According to r2SCAN+rVV10, a Na monomer on Mo(110) has a d_min(adatom–Mo) at the saddle point of the lowest-energy hopping path of 3.10 Å, a saddle-point height over the outermost atom of the clean surface, lowest-energy hopping path of 2.82 Å, a QTAIM (Bader) charge at the saddle point of the lowest-barrier hop of 0.81 e and an absolute Hirshfeld spin moment of the adatom at the saddle point of the easiest hop of 0.00 μ_B.